| formula | symmetry | system | theory | remark | result |
|---|---|---|---|---|---|
| Ba2RuRhGe2 | P-4m2, tetragonal | - | BEEF-vdW | - | lowest optical phonon at the zone centre (negative if imaginary) 68.29 cm⁻¹ |
| Pt7Ag | Fm-3m | - | LAK | doubtful | density of states within about 0.2 eV of the Fermi level 1.284 states/eV per atom |
| ordered Ti0.5Hf0.5Ga3 | P4/mmm, tetragonal | - | DFT (PBEsol) | - | lowest optical phonon at the zone centre (negative if imaginary) 76.95 cm⁻¹; resistivity from phonons at 300 K (in the basal plane) 18.05 μΩ cm; resistivity from phonons at 300 K (along c) 17.93 μΩ cm; electron-phonon coupling constant λ 0.755; electrons' mean free path at 300 K 5.168 nm |
| LuScInF7 | Amm2, orthorhombic | - | DFT (PBEsol) | - | hole mass (harmonic mean over directions) 3.344 m_e; highest zone-centre vibration of the computed cell 520.5 cm⁻¹ |
| Ga3AlPAs3 | Pmm2, orthorhombic | - | PBEsol+D3 | - | calculated smallest direct gap 1.066 eV |
| W3Al | Pm-3n, cubic | - | PET-OMAD-S (machine-learned potential) | - | longitudinal speed of sound in a polycrystal 5.153 km/s; transverse speed of sound in a polycrystal 2.857 km/s; elastic Debye temperature 382.4 K |
| ordered Sc0.25Al0.75N | Pm, monoclinic | (100) biaxial strain, ε = +2% | PET-OMat-S+D3(BJ) (machine-learned potential) | - | energy relative to the unstrained cell 8.470 meV/atom; mean in-plane stress, positive in tension 5.802 GPa |
| BaLuO6Cl | P312, trigonal | - | DFT (r2SCAN) | - | density 5.545 g/cm³; mean distance to the nearest neighbour 1.853 Å; lattice constant a 5.304 Å; lattice constant c 5.455 Å; mean distance from the Cl site to its 6 nearest neighbours 1.687 Å |
| Ta2NbMoP4 | P3m1, trigonal | - | PET-MAD-S 1.6 (machine-learned potential) | - | energy of formation -0.94 eV per atom |
| Rh2AgSn | Fm-3m | - | DFT (r2SCAN) | - | electron-phonon coupling constant λ 0.109; electrons' mean free path at 300 K 32.78 nm |
| RbK3S2 | P-4m2 | on the lattice of CsK3S2 | GAM | without LO-TO splitting | top optical phonon 167 cm⁻¹ |
| HfRhNiCu | Pmmm, orthorhombic | (001) biaxial strain, ε = -1.6% | GAM | - | density of states within about 0.2 eV of the Fermi level 0.307 states/eV per atom; mean Fermi velocity 2.869 10⁵ m/s; energy relative to the unstrained cell 6.923 meV/atom; mean in-plane stress, positive in tension -4.772 GPa |